Simulation summary

compound  symmetry  case  functional  remark  result
Mg2HfZrN4  P2/m  +2.4% biaxial strain in the (010) plane  r²SCAN  -  atomic volume 11.7 Å3/atom
ErCoSi  P4/nmm  -  SevenNet-0 (machine-learned potential)  -  min. optical phonon freq. at Γ (imag. as negative) 77.27 1/cm
orthorhombic H₅NBr₂  Imm2, No. 44  using the H₅NCl₂ cell parameters  vdW-DF3-opt1  without LO-TO splitting  highest-frequency Γ mode without LO–TO splitting 3183 1/cm
BaSrPt  I4mm  on the lattice of BaSrCu  PBEsol  -  intrinsic resistivity at 300 K 60.9 μΩ·cm
TaTi5Rh2  P-4m2  -  MACE-MPA-0 (machine-learned potential)  -  second-order elastic constant C44 30.05 GPa; ν_VRH 0.428; aggregate compressional wave velocity VP 4.639 km/s; transverse wave speed cT in a polycrystalline solid 1.645 km/s; Debye characteristic temperature from elastic data 221.8 K
orthorhombic Y₂HfNiCu₂Al₃  Amm2, No. 38  -  SevenNet-l3i5 (machine-learned potential)  -  enthalpy of formation -0.51 eV per atom
trigonal WTiS₃Te  P3m1, No. 156  -  rVV10  -  net spin moment 0.02 Bohr magnetons per atom
triclinic BaCaSeS  P1, No. 1  -  N12-SX  -  mixing energy relative to BaCaS₂ and BaCaSe₂ in the R3̄m structure 7.567 meV/atom
orthorhombic SiPtO₄  Cmmm, No. 65  -  r²SCAN  -  mass density 8.469 g cm⁻³; mean nearest-neighbor separation 1.819 Å; a 6.203 Å; lattice constant b 6.236 Å; c lattice constant 2.911 Å; mean distance d_avg of the 6 nearest atoms from the Si site 1.806 Å
In3GaNAs3  Cm  -  PBEsol  -  enthalpy of formation -0.01 eV per atom
rhombohedral Cs₃TaSeTe₃  R3m, No. 160  -  HSE06  -  calculated energy gap 2.39 eV
rhombohedral CaMgSe₂  R3̄m, No. 166  -  HSE06  -  electron band mass 0.40 mₑ
cubic W₃Ge  Pm3̄n, No. 223  -  r²SCAN  -  mean density of states in a window of roughly ±0.2 eV centred on EF 0.445 states/eV per atom
tetragonal PbNbNO₂  I4cm, No. 108  -  PBEsol  -  direction-averaged hole mass mh (harmonic mean) 0.342 mₑ; max. Γ phonon freq. (computed cell) 872.1 1/cm; isotropic shear modulus μ (Hill approximation) 65.35 GPa; Young's modulus (Voigt–Reuss–Hill average) 166.2 GPa; second-order elastic constant C11 263.4 GPa; second-order elastic constant C12 87.59 GPa
orthorhombic BaSr₂CaSe₄  Cmmm, No. 65  biaxially strained by -0.75% in the (010) plane  PBEsol  -  atomic volume 29.5 Å3/atom
tetragonal barium orthogermanate  I4/mmm, No. 139  -  r²SCAN  without LO-TO splitting  highest-frequency Γ mode without LO–TO splitting 535 1/cm